At the DFT (r2SCAN) level, La₈InAl₂ (space group No. 71) shows a 5d-projected local density of states at the Fermi level per eV per lanthanum atom of 1.01, a 4f-projected local density of states at the Fermi level per eV per lanthanum atom of 0.12, a 5s-projected local density of states at the Fermi level per eV per indium atom of 0.027, a 5p-projected local density of states at the Fermi level per eV per indium atom of 0.47 and a 3p-projected local density of states at the Fermi level per eV per aluminum atom of 0.37.

At the DFT (r2SCAN) level, LaRh2Cu3 (space group P6/mmm) shows a 5d-projected local density of states at the Fermi level per eV per lanthanum atom of 0.58, a 4f-projected local density of states at the Fermi level per eV per lanthanum atom of 0.083, a 4d-projected local density of states at the Fermi level per eV per rhodium atom of 1.34 and a 3d-projected local density of states at the Fermi level per eV per copper atom of 0.13.